First-principles data

We ran HSE06 on the N$_\text{O}$ defect in zincite (zinc monoxide) (+1 charge state with 2 unpaired e⁻) (remark: from a small supercell, whose images affect the defect strongly) and found that its on-site force constant of N along the softest direction is 4.7 eV/Å², its intermediate principal on-site spring constant k$_{mid}$ of nitrogen is 5.1 eV/Å² and its on-site force constant of N along the stiffest direction is 8.2 eV/Å².